Simulation summary

Ac2NiTcO6 [P21]; r2SCAN+U; total magnetic moment per atom 0.00 μB per atom
La3ZrSb5 [P6_3/mcm]; r2SCAN meta-GGA; bulk modulus K 63 GPa
Cs2SnO2Se [Cmcm]; r2SCAN meta-GGA; ε_elec from r2SCAN 3.81
Ca2CuO3 [Immm]; r2SCAN linear response; magnon bandwidth from linear-response theory 486 meV; θ_CW (linear response) -376 K; spin-wave velocity v_sw from linear-response theory 276.3 km s⁻¹; Néel temperature in the mean-field approximation (linear response) 490 K
NiSbAs [Pmn21]; r2SCAN meta-GGA; occupied Ni d-state mismatch relative to copper 0.42 eV
TlAlSCl2 [Pnma]; HSE06 hybrid DFT; calculated energy band gap 2.53 eV
Li2CaHfF8 [I-4]; GGA-PBE; G-modulus 31 GPa; modulus of elasticity 82 GPa
VFe2B [Fm-3m]; GGA-PBE; density ρ 7.47 g/cm³; E_compound − E_competing phases 254 meV atom⁻¹; atomization energy per atom 5.55 eV/atom; total DOS at the Fermi energy 0.08 per eV per atom